First-principles data

gas-phase reaction Hf(N(CH3)2)3Cp + cyclo[CH2SiH2CH2SiH2] → Hf(CH2SiH2CH2SiH2(cyclo[CHCHCHCHCH]))(N(CH3)2)3, second reactant: a molecular model of a carbosilane ring of two Si; surface modeled: a low-k organosilicate
functional: ωB97X-D3(BJ)
partial charge on the product's hafnium atom (Hirshfeld scheme): 0.68 e
product Hirshfeld net charge on the reaction-site Si: 0.33 e